Q: What does PET-MAD-S 1.6 (machine-learned potential) give for RbMgH₂F (space group P4/mmm)?
A: The cell volume per atom is 13.6 Å³/atom.

Task: estimate the MACE-MPA-0 (machine-learned potential) result for SrInClBr₂ (space group P2₁/m).
Answer: minimum optical phonon frequency ω_min at the Γ point (imaginary modes negative) 24.86 1/cm

Q: What does BEEF-vdW give for TiMoS₃Se (space group P3m1) (uniaxial strain ε = +0.75% along [112̄0])?
A: The average DOS within approximately ±0.2 eV of the Fermi level is 0.387 states/eV per atom, the ΔE vs. the undeformed cell is 0.457 meV/atom and the axial stress under uniaxial loading (tensile positive) is 0.995 GPa.

Q: What does WC give for Ta₄NbV₂ (space group Cmmm) (remark: doubtful: it includes the strain energy of another functional's geometry)?
A: The ΔH_mix relative to Ta₄V₃ (P6/mmm) and Ta₄Nb₃ (P6/mmm) is -1.697 meV/atom.

Q: What does LAK give for MoPd2 (space group Immm)?
A: The average DOS within approximately ±0.2 eV of the Fermi level is 0.641 states/eV per atom and the mean Fermi velocity ⟨vF⟩ is 4.893 10⁵ m/s.

Task: estimate the PET-MAD-S 1.6 (machine-learned potential) result for Cd₂Hg₂ZnSe₅ (space group Cm).
Answer: shear modulus (VRH average) 16.62 GPa, polycrystalline Young's modulus (Hill) 44.84 GPa, isotropic Poisson ratio (VRH) 0.349, polycrystalline longitudinal sound velocity 3.327 km/s, polycrystalline transverse sound velocity 1.601 km/s and ΘD (elastic) 176.8 K

Q: What does HSE06+BSE give for BeCl2 (space group I-42d)?
A: The ground-state direct-exciton binding energy is 0.960 eV, the photon energy of the first optically allowed exciton resonance is 7.186 eV and the n_BSE(589 nm) is 1.824.
In the lab, BeCl2 (phase not stated) shows a refractive index of 1.719 (293 K).

Q: What does GGA-PBEsol give for SrH₂CdO₂Cl₂ (space group P3m1)?
A: The shear modulus (VRH average) is 14.07 GPa, the polycrystalline Young's modulus (Hill) is 38.13 GPa, the C11 is 75.00 GPa, the C12 is 44.36 GPa and the C13 is 30.93 GPa.

Q: What does r²SCAN give for Al₂SiSe (space group I4̄2d)?
A: The ΘD (elastic) is 412.5 K.

Task: estimate the r2SCAN-L result for CoPtNi₂N (space group P4/mmm) (remark: not the ground state).
Answer: magnetic moment per atom 0.01 μB/atom

Q: What does HSE give for Hf₃CN₂ (space group Immm) (remark: doubtful: it includes the strain energy of another functional's geometry)?
A: The formation energy is -1.60 eV/atom.

Task: estimate the r²SCAN result for Ta₂VCN₂ (space group Cm) (constrained to the Ta₂NbCN₂ lattice).
Answer: average DOS within approximately ±0.2 eV of the Fermi level 0.596 states/eV per atom and bulk resistivity × MFP, directional mean 13.26 10⁻¹⁶ Ω m²